DFT results

| Crystal | Symmetry | System | experiment | Theory | Remark | Result |
|---|---|---|---|---|---|---|
| PtRhGe$_2$ | Pmn2$_1$ | - | - | rev-vdW-DF2 | doubtful: it includes the strain energy of another functional's geometry | enthalpy of formation -0.5 eV atom⁻¹ |
| Al$_8$P$_3$As$_4$Sb | Pm | neutral Al-on-Sb antisite, 64-site supercell, all Δμ = 0 relative to the elemental phases | - | MACE-MPA-0+D3(BJ) (machine-learned potential) | - | formation energy 1.7 eV |
| PdPtMg$_3$ | Cmcm | (010) surface, d$_{slab}$ = 15.9 Å | - | r2SCAN meta-GGA | - | work function Φ 2.8 eV |
| LaAuO | R-3m | (11-20) surface, 4.1 Å film | - | HSE06 hybrid DFT | - | surface energy σ 0.6 J m-2 |
| monoclinic Co$_2$NiSe$_4$ | - | (001) surface, d$_{slab}$ = 10.5 Å | - | r2SCAN meta-GGA | - | average nearest-neighbor distance 2.289 Å; distance between the top and bottom atomic planes of the slab 9.965 Å; shortest interatomic distance 2.220 Å |
| MgInCl3 | Pm-3m | neutral Cl-on-In antisite, 40-atom cell | - | TASK | doubtful: the cell's symmetry or starting geometry may have kept it from a lower structure | total magnetization of the cell 2 Bohr magnetons; largest on-site spin moment 0.568 Bohr magnetons |
| Al$_2$GaRu$_3$ | Cmmm | neutral Ru vacancy (next to 6 Al and 2 Ga), 24-site supercell, all Δμ = 0 relative to the elemental phases | - | r2SCAN+SOC | - | formation energy 1.5 eV |
| CuAl2-type dichromium boride | - | (101) surface, d$_{slab}$ = 6.5 Å | bulk Cr2B (tetragonal, I4/mcm): band gap 0 eV (metallic, no gap) | DFT (PBEsol) | - | calculated band gap 0.0 eV |
| Bi$_2$SrO$_4$ | R$\bar{3}$m | nanosheet, 1 monolayer | - | rev-vdW-DF2 | - | energy of cleavage 0.3 J m-2 |
| BaScCuTe3 | P21/m | - | - | AM05 | doubtful: the gap is so narrow that the bands may be inverted | hole conductivity effective mass (directional harmonic mean) 0.402 mₑ |
| Ge$_7$S$_3$SeTe$_3$ | P1 | neutral Se-on-S antisite (site 2 of 3), 70-site supercell, all Δμ = 0 relative to the elemental phases | - | HSE06 hybrid DFT | doubtful: it includes the strain energy of another functional's geometry | formation energy 0.0 eV |
| AlGaCo$_2$Ir$_2$Ti$_2$ | P$\bar{4}$m2 | substitutional Mn on the Ti site (site 1 of 2), 1-in-8 replacement | - | r2SCAN meta-GGA | - | density of states N(E) averaged over approximately E$_F$ ± 0.4 eV 0.288 states/eV per atom; spin polarization P close to the Fermi level 84.10 %; total magnetization of the cell 11.01 Bohr magnetons; largest on-site spin moment 3.567 Bohr magnetons |
| Al$_3$GaHf$_2$ | R$\bar{3}$m | neutral Al-on-Ga antisite, 24-site supercell, all Δμ = 0 relative to the elemental phases | - | DFT (PBEsol) | - | formation energy 0.1 eV |
| Al$_3$RhRu$_3$Ti | P4mm | substitutional Mo on the Ti site, 1-in-4 replacement | - | HSE06 hybrid DFT | - | density of states N(E) averaged over approximately E$_F$ ± 0.4 eV 0.294 states/eV per atom |
| InTlCu$_2$S$_4$ | I$\bar{4}$ | substitutional Cd on the In site, 1-in-4 replacement | - | HSE06 hybrid DFT | - | calculated largest eigenvalue gap in the neighborhood of the Fermi level 0.529 eV; calculated HOMO-LUMO gap 0.000 eV |
| PdPt$_3$Se$_8$ | R$\bar{3}$m | nanosheet, 1 monolayer | - | r2SCAN+D3(BJ) | - | calculated minimum vertical band gap 1.340 eV |